Simulation summary

- monoclinic HfV$_2$SnS$_8$ (P2/m): HSE06+D3(BJ) (remark: doubtful: the cell isn't fully relaxed) cell volume per atom 19.3 Å³/atom
- monoclinic Ca$_4$Ni$_4$Cd (C2/m): PBEsol (remark: without LO-TO splitting) top zone-centre optical mode 264 cm⁻¹
- monoclinic Ti$_2$SnSSe$_5$ (Cm): rev-vdW-DF2 heat of formation -0.86 eV/atom
- hexagonal Ca$_2$In (P$\bar{6}$2m): WC heat of formation -0.40 eV/atom
- monoclinic Ta$_2$WRu$_4$Co (C2/m): r2SCAN ⟨d⟩ from the Ta site to its 12 NNs 2.739 Å
- trigonal CV$_2$ (P$\bar{3}$m1), +2.4% uniaxial strain along [0001], other dimensions held: PET-MAD-S 1.6 (machine-learned potential) strain energy 8.790 meV atom⁻¹, uniaxial stress (tension positive) 10.45 GPa
- Ga3B3As4P2 (P3m1): r2SCAN electron effective mass 0.26 m0
- ZnBe2S3 (Cc): LDA calculated band-gap energy 3.13 eV
- tetragonal Hf$_3$Ga$_2$ (P4/mbm), +3% biaxial strain in the (001) plane: mBEEF (remark: doubtful) strain energy 7.312 meV atom⁻¹
- tetragonal KNaMnH$_6$ (P4$_2$/mmc): HSE06+SOC (remark: doubtful: it includes the strain energy of another functional's geometry) relative energy E$_{rel}$ (reference: F$\bar{4}$3m ordering) 0.643 meV atom⁻¹
- tetragonal Co$_3$In$_2$ (P4/mmm): PBEsol highest spin moment of any atom 1.750 Bohr magnetons
- Hg3Zn3Se4Te2 (P3m1), -4.5% uniaxial strain along [0001]: HSEsol calculated band-gap energy 0.49 eV
- C22H8NiO6S12 (P21/c): DD-RSH-CAM calculated direct gap E$_g$,dir 1.138 eV
- rhombohedral Ru$_3$Co$_2$Al$_5$ (R$\bar{3}$m): MACE-MPA-0 (machine-learned potential) cell volume per atom 12.8 Å³/atom
- monoclinic WTa$_2$Al$_8$ (C2/m), -3% uniaxial strain along [001]: r2SCAN+rVV10 electronic DOS in a window of about ±0.4 eV centered on the Fermi energy 0.347 states/eV per atom
- AuCu2GeTe4 (I-42m), +1% biaxial strain in the (001) plane: LDA electronic DOS in a window of about ±0.2 eV centered on the Fermi energy 0.488 states/eV per atom